{"compound": "Si(111), with one H on each top Si atom", "system": "etch step (*Si)3SiH + HF(g) + H2O(g) → (*Si)2SiHF + *SiH + H2O(g) (HF breaking the Si-Si back bond, with H2O as the proton's relay), 1.15 nm² cell", "method": "transition-state theory on ωB97M-V//r2SCAN+rVV10", "remark": "r2SCAN+rVV10 missed its lab check on barriers", "log10(k/s⁻¹) from the adsorbed state at 25 °C": -26.7, "log10(k/s⁻¹) from the adsorbed state at 250 °C": -10.7, "log10(k/s⁻¹) from the adsorbed state at 600 °C": -2.1}
{"compound": "clean TiN (100) facet", "system": "RuO4 adsorbed on a full inhibitor layer of thiophene (bound by thiophene → C4H3S* + ½ H2; 3.9 per nm²), 1.78 nm² cell", "method": "transition-state theory on rev-vdW-DF2//r2SCAN+rVV10", "remark": "not checked against measurements; its electronic state is in doubt; with estimated vibrations", "activation energy of non-dissociative desorption at 250 °C (Arrhenius) [eV]": 3.25, "lg(k_des/s⁻¹), molecular desorption, T = 150 °C": -21.0, "lg(k_des/s⁻¹), molecular desorption, T = 250 °C": -13.5, "lg(k_des/s⁻¹), molecular desorption, T = 350 °C": -8.5}
{"compound": "SiI3OC(CH3)(CHC(CH3)(O))* → acac* + SiI3* on the Si-terminated NiSi2(111) surface", "system": "acac: acetylacetonate", "method": "harmonic transition-state theory on rev-vdW-DF2", "remark": "this method missed its lab check on barriers; a lower, chelated state may have been missed; only an estimate, as no saddle converged", "log₁₀ of the forward rate constant kf (s⁻¹) at 200 °C": 6.7, "log₁₀ of the forward rate constant kf (s⁻¹) at 300 °C": 8.0, "log₁₀ of the forward rate constant kf (s⁻¹) at 400 °C": 8.8}
{"compound": "gaseous Ru(CO)4(NH3)", "method": "PBE0-D3(BJ)", "shortest Ru-C distance, centre to ligand [Å]": 1.868, "longest Ru-C bond length, centre to ligand [Å]": 1.936, "d_Ru-N (central atom-ligand bond) [Å]": 2.208, "IAO charge on the central Ru [e]": 0.51, "QTAIM charge on the central Ru [e]": 0.73}
{"compound": "the reaction cyclo[BBB]* → BBB* on Ru(10-15)", "method": "harmonic transition-state theory on optB88-vdW//rev-vdW-DF2", "remark": "the same calculation in rev-vdW-DF2 missed its lab check on barriers", "log₁₀ of the forward rate constant kf (s⁻¹) at 200 °C": 10.6, "log₁₀ of the forward rate constant kf (s⁻¹) at 300 °C": 11.1, "log₁₀ of the forward rate constant kf (s⁻¹) at 400 °C": 11.4, "log10 of the reverse rate constant in s⁻¹ at 300 °C": 5.3}
{"compound": "hydroxyl-terminated α-Al2O3(0001) (15.3 μ-OH/nm²)", "system": "band of the Mo-O stretch of O bonded to Al and Mo (one mode per cell) at the reacting site after the step O-H* + MoF6 → O-MoF5* + HF, 1.4 nm² cell", "method": "r2SCAN+rVV10", "remark": "the product may have lower forms", "mean bond distance of the stretching bonds [Å]": 1.759, "Cartesian force constant of the bonded pair projected onto the bond axis [eV/Å²]": 31.9, "band composition (share of the assigned motion) [%]": 76}
{"compound": "alpha-TeO2", "space_group": "P4_12_12", "system": "interstitial zinc, in the growth that favours it most, with chemical potentials relative to the elements of -1.99 eV for Zn", "method": "r2SCAN with HSE06 band edges", "remark": "a lower state may be missing; not checked against measurements", "charge-state +2 formation energy (EF at the VB maximum) [eV]": -2.26, "charge-state +1 formation energy (EF at the VB maximum) [eV]": 1.04, "charge-state 0 formation energy (EF at the VB maximum) [eV]": 2.97, "defect formation energy with EF halfway between the VBM and CBM [eV]": 1.91}
{"compound": "Mo(110) with adsorbed CH3CH2C(O)CHCHCCH", "method": "rev-vdW-DF2", "remark": "this method missed its lab check on binding energies", "harmonic ΔG_ads at 200 °C, 10 Pa [eV]": -4.64, "harmonic ΔG_ads at 300 °C, 10 Pa [eV]": -4.29, "harmonic ΔG_ads at 400 °C, 10 Pa [eV]": -3.96}
{"compound": "RP-phase Sr3Ti2O7 co-doped with 2 La and 2 Na at the Sr site per 2 f.u.", "system": "lowest arrangement found, stress-free, space group Cc, the ideal Ruddlesden-Popper cell's axes a ≤ b", "method": "r2SCAN+rVV10", "remark": "not checked against measurements; the cell is polar, so this may be a frozen ferroelectric's response; includes local shifts around the defects", "P_ion (formal charges) [μC/cm²]": 10.7}
{"compound": "SiH3SiH2 on Ni/Si-terminated NiSi(111) with 2.6 preadsorbed Si atoms per nm²", "system": "1.16 nm² cell", "method": "rev-vdW-DF2", "remark": "this method missed its lab check on clean surfaces", "E_form using SiH4 gas and H2 gas as references [eV]": -0.72, "change in adsorption energy relative to the clean surface (positive = weaker binding) [eV]": 0.27}
{"compound": "vacancy–substitutional complex V_Se–W_Mo in a freestanding 2H-MoSe2 sheet", "method": "HSE", "remark": "not checked against measurements", "pairing energy (positive means attraction) for neutral defects [eV]": 0.01}
{"compound": "the reaction Rh(CH2CHCH2)(CO)2* + O* → Rh(CH2CHCH)(CO)2* + OH* on Rh(111)", "method": "r2SCAN+rVV10//rev-vdW-DF2", "remark": "the same calculation in rev-vdW-DF2 missed its lab check; the slab's lower magnetic state isn't used", "activation energy relative to the separately adsorbed reactants [eV]": 1.43}
{"compound": "amorphous InGaZnO_x (In/Ga/Zn molar ratio 2/1/1)", "system": "In atom (bonded to 4 O and 1 H; to 5 O without the defect; 1.92 Å from the defect) at an O vacancy holding one H (charge -1; as H on metal; the missing O was bonded to 3 In and 1 Zn; nearest metals Zn at 1.8 Å, In at 2.2 Å, In at 2.7 Å, In at 2.8 Å and In at 3.4 Å)", "method": "r²SCAN", "remark": "such values missed their lab check, which had only other elements; a learned potential made the glass; it may ionize in a larger cell; metals trap two of the electrons, and in HSE06 such forms are almost never as stable as charge +1", "¹¹⁵In NQCC (C_Q) [MHz]": -175, "quadrupolar asymmetry parameter ηQ": 0.71}
{"compound": "oxygen vacancy near the a-SiO2/a-InGaZnO4 interface", "system": "5.9 Å into the amorphous SiO2 from interface 2, total charge 0, reaction: Si-Si + H2 → Si-H + H-Si", "method": "r²SCAN", "remark": "one path at one site in one model; may include a change elsewhere in the stack; not checked against measurements", "EIS − E(site⁰) − E(H2, gas) [eV]": -0.02, "transition-state energy, ETS, with the bare neutral site and H2 in the gas phase as the energy zero [eV]": 2.47, "final-state energy relative to the isolated neutral site and gas-phase H2 [eV]": 0.44}
{"compound": "Cl⁺ fragment ion production via e⁻ + SiOCl2 → SiOCl + Cl⁺ + 2e⁻ in the gas phase", "method": "PBE0-D3(BJ)//ωB97X-D3(BJ)", "remark": "not checked against measurements", "thermodynamic threshold (T = 0 K) [eV]": 17.22}
{"compound": "formation of Hhfac* and OH* from hfac* and H2O* on Ir(111)", "system": "Hhfac: hexafluoroacetylacetone (enol), hfac: hexafluoroacetylacetonate", "method": "r2SCAN+rVV10//rev-vdW-DF2", "remark": "the same calculation in rev-vdW-DF2 missed its lab check; a lower minimum lies just before the saddle; the top lies below the separated reactants or products", "activation energy relative to the separately adsorbed reactants [eV]": 0.14}
{"compound": "the gas-phase protolysis Rh(Me-amd)(CO)2 + HCl → RhCl(CO)2 + HMe-amd", "system": "HMe-amd: N,N'-dimethylacetamidine, Me-amd: N,N'-dimethylacetamidinate", "method": "transition-state theory with Eckart tunneling on ωB97M-V//ωB97X-D3(BJ)", "remark": "this method missed its lab check on rates; overstated, as the saddle lies below the reactants; the pair may be trapped as a complex", "log10(k∞/cm³ molecule⁻¹ s⁻¹) at 100 °C": -13.2, "log10(k∞/cm³ molecule⁻¹ s⁻¹) at 200 °C": -12.3, "log10(k∞/cm³ molecule⁻¹ s⁻¹) at 300 °C": -12.5, "log10(k∞/cm³ molecule⁻¹ s⁻¹) at 400 °C": -12.7}
{"compound": "gas-phase reaction BBr3(PMe3) → BBr3 + PMe3", "method": "a collision-limit estimate on r2SCAN-D4//PBE0-D3(BJ)", "remark": "not checked against measurements", "log10 of the upper-bound first-order rate constant (s⁻¹) in the high-pressure limit at 200 °C": 2.3, "log10 of the upper-bound first-order rate constant (s⁻¹) in the high-pressure limit at 300 °C": 5.2, "log10 of the upper-bound first-order rate constant (s⁻¹) in the high-pressure limit at 400 °C": 7.2}
{"compound": "MoO2Br2 adsorbed on the Si-terminated Mo3Si(110) surface", "method": "r2SCAN+rVV10//rev-vdW-DF2", "remark": "the same calculation in rev-vdW-DF2 missed its lab check on binding energies", "harmonic ΔG_ads at 200 °C, 10 Pa [eV]": -2.14, "harmonic ΔG_ads at 300 °C, 10 Pa [eV]": -1.84, "harmonic ΔG_ads at 400 °C, 10 Pa [eV]": -1.55}
{"compound": "Co substituting for Al at the Σ3 (111)[1-10] symmetric tilt grain boundary in CsCl-type RuAl", "system": "6.49 solute atoms per nm²", "method": "r2SCAN + Landauer transport", "remark": "this method missed its lab check on pure metals' clean boundaries; what a magnetic solute adds depends strongly on the functional; may not be converged", "specific resistance, ↑ spin channel only [fΩ m²]": 5.06, "spin-down resistance-area product [fΩ m²]": 4.09}
{"compound": "Cl⁺ fragment ion production via e⁻ + WFCl5 → WFCl4 + Cl⁺ + 2e⁻ in the gas phase", "method": "ωB97M-V//ωB97X-D3(BJ)", "remark": "not checked against measurements", "thermodynamic threshold (T = 0 K) [eV]": 14.97}
{"compound": "GaN", "system": "gold incorporated on the gallium sublattice, net spin 1 μB at charge -1 and 0 μB at charge -2", "method": "HSE", "remark": "such barriers missed their lab check, and real ones can be far lower", "height of the crossing point above the initial-state minimum in the configuration coordinate diagram, electron capture at q = -1 [eV]": 0.13, "Marcus barrier height for electron trapping at the defect with charge -1 [eV]": 0.13, "ΔEb for h⁺ capture (Marcus), initial charge state -2 [eV]": 1.47}
{"compound": "B20 PtAl", "space_group": "P213", "method": "GGA-PBEsol", "remark": "not checked against measurements", "Sharvin conductance per unit area through the (001) plane [×10¹⁵ S/m²]": 0.205, "Sharvin conductance per unit area through the (110) plane [×10¹⁵ S/m²]": 0.200, "Sharvin conductance per unit area through the (111) plane [×10¹⁵ S/m²]": 0.205, "ballistic conductance per area, mean over all planes [×10¹⁵ S/m²]": 0.203}
{"compound": "ZnO", "space_group": "P6_3mc", "system": "shear displacement of 1/3[-12-10] across the (10-10) slip plane, between atomic planes 0.93 Å apart, between its closer planes", "method": "LDA on r2SCAN geometries", "remark": "not checked against measurements", "γus (normal relaxation only) [mJ/m²]": 1735}